Computed values

HSE06-D3(BJ)//r²SCAN+rVV10 gives the reaction Mg(C5H5)2(g) → MgC5H5* + C5H5* (dissociative adsorption; MgC5H5 goes to the Ga atom and C5H5 to the As atom) at two top atoms that face each other across a trough (bare Ga and bare As) on clean GaAs(110) (1.35 nm² cell) (remark: r2SCAN+rVV10 missed its lab check on barriers; a lower path may exist) an E$_{a}$ (relative to an intermediate) of 2.54 eV, a ΔE$_{TS}$ with reactants at infinite separation as reference of 1.23 eV, a backward reaction barrier of 0.70 eV and a max(E$_{j}$ − E$_{i}$) over all states i and later states j of the reaction path of 2.54 eV.
RPBE//rev-vdW-DF2 predicts that CH$_{3}$CO* → CH$_{2}$CO* + H* on Al/Ru-terminated RuAl(110) has an activation barrier relative to the adsorbed reactant of 0.60 eV.
RPBE//rev-vdW-DF2 predicts that the reaction SiI3N(CH3)2* → N(CH3)2* + SiI3* on Mo/Si-terminated tetragonal MoSi2(110) has an activation barrier relative to the adsorbed reactant of 1.26 eV and a TS energy vs. gas-phase reactant of 0.20 eV.
a mean-field microkinetic model on optB88-vdW//rev-vdW-DF2 (worse than guessing on published processes) gives Mo thermal ALD on Mo(111) with MoCl$_{4}$ as the precursor and SiH$_{4}$ as the co-reactant (doses: 10 Pa for 2 s then 100 Pa for 10 s, with 5 s purges) (remark: this model missed its lab check; some by-products' volatility is assumed; no growth of Mo, with solid MoSi2 favoured; that may be false, as this functional puts deposition too far uphill) a net Mo deposition per ALD cycle at 100 °C of 0.00 atoms/nm².
r²SCAN ΔSCF on r²SCAN+rVV10 geometries predicts that an F atom (in C5HF6O2; bonded to C; one of 6 alike) of reacted hexafluoroacetylacetone (enol) (split into C5HF6O2 (on Sn) and H (on O)) on bare (110) surface of rutile SnO$_{2}$ (0.78 nm⁻² coverage) (remark: its lab check passed, but had no case like this; other products may be lower) has a BE(F 1s) relative to E$_{vac}$ of the surface prior to adsorption (single-line experimental calibration) of 693.73 eV.
r²SCAN ΔSCF on HSE06 geometries gives an O atom (bonded to 1 Al at 1.72 Å and 2 Zn at 1.89 to 1.90 Å; bonded to the added Zn; 0.3 Å into the amorphous InGaZn4O7 from the interface) at Zn on Al's site (charge -1; 0.2 Å into the amorphous InGaZn4O7 from the interface) in a stack of amorphous Al2O3 on amorphous InGaZn4O7 (remark: atoms' shifts narrowly missed their lab check; one small model of the interface) an O 1s BE shift (reference: mean peak position inside the amorphous InGaZn$_{4}$O$_{7}$, defect absent) of -0.58 eV.
PBEsol on rescaled r²SCAN geometries gives a suspended (10$\bar{1}$0)-oriented film, 1.78 nm in thickness, of Ta$_{2}$N (P$\bar{3}$m1, No. 164) (atomic layers: 20, termination: Ta on both faces, as-cut spacing to next Ta layer: 0.89 Å) (remark: functionals differ widely on its moments) a g(E$_{F}$), electronic density of states per atom at the Fermi level of 0.573 states/(eV atom).
r²SCAN+rVV10 gives the band of the bend of OH bonded to Si (mixed with the motion of the slab's own bonds; one mode per cell) at the reacting site before the step O-HfCl3* + H2 → O-HfHCl2* + HCl (earlier: HfCl4 binds at O-H and loses Cl as HCl) on Q³ α-cristobalite SiO$_{2}$(101) surface (4.9 SiOH nm⁻²) (simulation cell of 1.6 nm²) (remark: not checked against measurements; less sure, as it couples to atoms that were held) an infrared intensity per cell for polarization perpendicular to the surface of 37 km/mol.
HISS predicts that a vacancy on the silicon sublattice adjacent to gallium at the silicon position in 4H-SiC (Si(h)–Si(h) pair, M = 2 μB (q = -1), M = 3 μB (q = -2)) (remark: the same atoms are lower as another defect; the spin is unsure; may be a broken-symmetry spin state; the pair isn't bound at some charges; such values missed their lab check) has an E$_{rel}$ (q = -1, from the q = -2 geometry) of 0.26 eV, a HR factor, q = -1, starting at the q = -2 geometry of 3.9, an effective phonon frequency ħΩ for charge state -1 in the -1/-2 configuration coordinate diagram of 55 meV, an E$_{rel}$ (q = -2, from the q = -1 geometry) of 0.26 eV, a HR factor, q = -2, starting at the q = -1 geometry of 3.9 and an effective phonon frequency ħΩ for charge state -2 in the -1/-2 configuration coordinate diagram of 54 meV.
HSE06 ΔSCF on r²SCAN geometries gives strontium at the zirconium position adjacent to carbon at the oxygen position in monoclinic ZrO$_{2}$ (P2$_{1}$/c, No. 14) (charge -2, on the O site with 4 Zr at 2.15 to 2.27 Å, atom: O with 2 Zr at 1.96 to 2.07 Å and 1 Sr at 2.35 Å, 2.3 Å from the defect) (remark: such values missed their lab check) an O 1s core-level shift relative to the same site in the perfect crystal of -0.97 eV and an O 1s BE shift referenced to the mean over O sites in the pristine host of -1.22 eV.
GGA-PBEsol predicts that Cl at a vacancy of Cu near Cu on Al's site in Cu2Al3 (P-3m1) (replacing one 2d Al atom) (remark: not checked against measurements) has a formation energy relative to that of off-center Cl on Al's site, at the 2d Al site of -0.23 eV.
r²SCAN+rVV10 on r²SCAN geometries predicts that one impact of a neutral 25 eV Cl atom on fluorinated monoclinic HfO$_{2}$($\bar{1}$11) surface with 18.3 F atoms per nm² (incident along the surface normal, aim point 0.1 Å from the topmost Hf, trajectory 0.54 Å from F (1.8 Å above the top) and 0.10 Å from a top Hf, T = 0 K) (remark: not checked against measurements; one trajectory, not a mean) has a ΔE$_{final}$ of the relaxed Cl-holding slab and everything that left it, at rest, relative to the untouched slab plus free Cl of 2.71 eV.